Calculated properties

Crystal & System & Functional & Remark & Result \\
\hline
θ-Al2O3 & pair made of a nitrogen-on-oxygen substitution and an aluminum vacancy, charge -2, spin 1, on the Al site with 4 O at a mean 1.77 Å and the O site with 3 Al at a mean 1.83 Å, about Cs symmetry, nucleus: N with 2 Al at 1.93 Å, part of the defect and with the most spin & HSE06 & - & a_iso(¹⁴N) 26.6 MHz; nitrogen-14 anisotropic hyperfine parameter (A∥ − a)/2 -21.3 MHz; quadrupolar coupling constant C_Q for nitrogen-14 -6.38 MHz; asymmetry parameter of the electric-field-gradient (EFG) tensor 0.06; ∫(ρ↑ − ρ↓) dV over the atom's Voronoi cell 1.755 electrons; integrated s spin density inside the atomic PAW sphere 0.042 electrons \\
Si-N cleavage reaction in silicon nitride wet etching by aqueous OH⁻ (model cluster Si(NH2)2F-NHSiH3) & 6 extra explicit H2O, [etchant] = 1 M, associative pathway & LC-ωPBE-D3(BJ)/SMD//B3LYP-D4 & this method missed its lab check; the change with temperature is unreliable; ωB97M-V's Si-N barriers are far below those from measured etch rates & log10 k (Eyring, per bond, k in s⁻¹, 80 °C, 1 M etchant) 3.7 \\